| compound | symmetry | functional | result |
|---|---|---|---|
| SrMg3O4 | Pm-3m | hybrid DFT (HSE06) | theoretical minimum direct band gap 3.75 eV |
| AlCdCuTe3 | C2221 | hybrid DFT (HSE06) | theoretical minimum direct band gap 1.91 eV; theoretical Eg^SOC 1.67 eV |